| Compound | System | Theory | Remark | Result |
|---|---|---|---|---|
| TiSi₂(001)/Cl/TiSi₂(001) sandwich structure (C54 TiSi₂, 3.4 Cl atoms per nm²) | stack given bottom-up, no twist between close-packed rows, shortest axis a, longest axis c | GGA-PBEsol | the same calculation in r2SCAN missed its lab check; an idealized interface; the parted faces rebuild | work of separation at the weakest cut 2.43 J/m² |
| fcc Ir Σ17 [001](410) symmetric tilt GB | - | r2SCAN meta-GGA | not checked against measurements | interfacial work of separation 4.58 J/m² |
| Σ83 (119)[1-10] symmetric tilt grain boundary in fluorite CoSi2 | - | r2SCAN meta-GGA | not checked against measurements; may include another fault beside the boundary; a lower structure may exist; may not be converged | interfacial work of separation 3.82 J/m² |
| Σ3 (112)[1-10] symmetric tilt grain boundary in CsCl-type RuAl | - | r2SCAN meta-GGA | not checked against measurements | interfacial work of separation 4.86 J/m² |
| the Σ81 (778)[1-10] symmetric tilt grain boundary in bcc Mo | - | RPBE | not checked against measurements | interfacial work of separation 3.77 J/m² |
| the hcp Ru(0001) / 12.3 C atoms per nm² / hcp Ru(0001) junction | listed from the bottom up, close-packed rows parallel | RPBE | the same calculation in r2SCAN missed its lab check; an idealized interface | work of separation at the weakest cut 3.73 J/m² |
| hcp Os (112̄3)[11̄00] symmetric tilt grain boundary | - | r2SCAN meta-GGA | not checked against measurements; the work of separation may be too high; may not be converged | interfacial work of separation 6.11 J/m² |
| Σ11 [11̄0] (441)_1/(2̄2̄5)_2 asymmetric tilt boundary in an fcc Al bicrystal | - | r2SCAN meta-GGA | not checked against measurements; a lower structure may exist; the work of separation may be too high; may not be converged | interfacial work of separation 1.67 J/m² |
| fcc-Rh(111)/H/fcc-Rh(111) with an interfacial H areal density of 12.4 nm⁻² | bottom-up layer sequence, 0° between close-packed rows, leads aligned with one another | r2SCAN meta-GGA | this method missed its lab check; an idealized interface; it has moments that may be an artifact | work of separation at the weakest cut 2.81 J/m² |
| the Σ17 (410)[001] symmetric tilt grain boundary in L12 Al3Sc | - | RPBE | not checked against measurements | interfacial work of separation 1.87 J/m² |
| fcc-Cu(001)/C/fcc-Cu(001) with an interfacial C areal density of 7 nm⁻² | stack order bottom → top, close-packed rows ∥ | RPBE | the same calculation in r2SCAN missed its lab check; an idealized interface | work of separation at the weakest cut 1.59 J/m² |
| twin boundary on (303̄2) in WC-type TaN | - | GGA-PBEsol | not checked against measurements; a lower structure may exist; the cut leaves faces that lie above the crystal's plain ones | interfacial work of separation 4.69 J/m² |
| WC-type WC (112̄5) twin boundary | - | r2SCAN meta-GGA | not checked against measurements | interfacial work of separation 5.22 J/m² |
| TiSi(010)/O/TiSi(010) sandwich (FeB-type TiSi, 7.7 O atoms per nm²) | stack order bottom → top, close-packed rows ∥ | GGA-PBEsol | the same calculation in r2SCAN missed its lab check; an idealized interface; the parted faces rebuild | work of separation at the weakest cut 2.30 J/m² |
| the (413) twin boundary in β-Sn | - | r2SCAN meta-GGA | not checked against measurements; r2SCAN puts another bulk phase lower; a lower structure may exist; the work of separation may be too high; may depend on the cell's size | interfacial work of separation 0.79 J/m² |
| Σ43 (335)[1-10] symmetric tilt grain boundary in fcc Ag | - | GGA-PBEsol | not checked against measurements; a lower structure may exist; may depend on the cell's size | interfacial work of separation 1.80 J/m² |